With HSE06+D3, we obtain for GeSe2 [Ibam] a calculated band gap of 1.59 eV. Measurements on GeSe2 (amorphous) find an optical gap of 2.2 eV (optical absorption).
With r2SCAN+U, we obtain for Li2MnSi2O6 [Fdd2] a shear modulus of 37 GPa and a Young's modulus of 95 GPa.
Calculations on La7Mg2N8 [R-3m] with Meep, on r2SCAN yield a wire-grid extinction ratio at 193 nm of 38.6 dB and a wire-grid transmittance at 193 nm of 26 %.
With r2SCAN+rVV10, we obtain for the (0001) surface of KCu3O2 [P-3m1] an ionization energy of 2.53 eV.
Calculations on La3AlTiTe7 [P63] with r²SCAN yield an energy of formation of -1.45 eV/atom.
With HSE, we obtain for SmPaO4 [P4/mmm] (remark: 4f levels left out) a calculated band gap of 3.92 eV.
Calculations on CuV2O6 [P-1] with r2SCANh (remark: the magnetic order is undecided) yield a net moment of 0.11 μB/atom.
With r²SCAN, we obtain for CdSc2O4 [Cmcm] a density of 5.39 g/cm³, an energy above competing phases of 64 meV/atom and a cohesive energy of 5.96 eV/atom.
With r²SCAN, we obtain for Ag6Ge4Si6P12S [I-43m] a volume of 19.7 Å³/atom.
Calculations on Rb3KBa4Ti4Nb4O24 [R3m] with GGA-PBEsol yield a largest longitudinal piezoelectric stress coefficient of 7.42 C/m², a largest longitudinal piezoelectric voltage coefficient of 115.0 mV m/N, a hydrostatic piezoelectric coefficient of 26.4 pC/N, a largest coupling of a longitudinal thickness vibration of 51.4 %, a least principal strain coefficient in a field along the polar axis of 6.5 pC/N and a largest coupling of a shear thickness vibration of 89.2 %.
Calculations on Ca3Mg6Sn2Si3 [P63/m] with r²SCAN yield a bulk modulus of 52 GPa.
With r²SCAN, we obtain for a (11-20) slab of VTc6Ge [P-6m2] a surface energy of 2.32 J/m2.
Calculations on MgPd3O6 [Cmmm] with HSE yield a calculated band gap of 1.34 eV.
Calculations on ThIrSb [F-43m] (temperature: 300) with GGA-PBEsol yield a lattice thermal conductivity in its best direction at 300 K by the Boltzmann equation in PBEsol of 2.03 W/(m K), a mean lattice thermal conductivity with one isotope of each element at 300 K by the Boltzmann equation in PBEsol of 2.04 W/(m K), a share of the heat-carrying phonons' scattering that is by four-phonon collisions at 300 K by the Boltzmann equation in PBEsol of 12.0 %, a free path beyond which half of the heat is carried at 300 K by the Boltzmann equation in PBEsol of 8.3 nm, a lattice thermal conductivity along a at 300 K by the Boltzmann equation in PBEsol of 2.03 W/(m K) and a lattice thermal conductivity along b at 300 K by the Boltzmann equation in PBEsol of 2.03 W/(m K).
Calculations on PtSnS3 [R-3] with HSE yield a calculated least direct gap of 0.51 eV.
With Boltzmann equation in the hybrid HSE06, we obtain for Mg2AlTaO6 [R3] (temperature: 300) a mean lattice thermal conductivity in HSE06 at 300 K of 8.6 W/(m K), a lattice thermal conductivity in its worst direction at 300 K by the Boltzmann equation in HSE06 of 8.53 W/(m K), a ratio of the best direction's lattice thermal conductivity to the worst's at 300 K by the Boltzmann equation in HSE06 of 1.02, a mean width of the phonons, as a share of their frequency, at 300 K by the Boltzmann equation in HSE06 of 1.49 % and a share of the lattice thermal conductivity that is tunnelling between modes at 300 K by the Boltzmann equation in HSE06 of 4.42 %.
Calculations on MgHfZrN3 [C2/m] with r²SCAN yield an energy of formation of -1.73 eV/atom.
Calculations on BiSc5Se4 [Immm] with r²SCAN yield a volume of 21.7 Å³/atom.
Calculations on ZnSiAs2 [I212121] with r2SCAN+rVV10 yield a shear modulus of 49 GPa and a Young's modulus of 121 GPa.
Calculations on TiNbRu2 [P4/mmm] with r²SCAN yield a calculated band gap of 0.00 eV.
Calculations on MgCo2O4 [Pnma] with r2SCAN, Reuss's bound at 300 K yield a Reuss bulk modulus at 300 K by r2SCAN of 223.5 GPa.
With r2SCAN+U, we obtain for a (2 0 -1) slab of Na2NiTiO4 [C2/c] a surface energy of 0.76 J/m2.
With r2SCAN+rVV10, we obtain for Y6Bi2O7 [P-4m2] an energy of formation of -3.22 eV/atom.
Calculations on Mg2HfN2 [P63mc] (spin-orbit: if heavy) with Ziman's formula (on r2SCAN's electron-phonon coupling, with PBEsol's spin-orbit correction) yield a rise of the phonon-limited resistivity with temperature at 300 K in r2SCAN, with any correction for spin-orbit coupling of 0.479 % per K.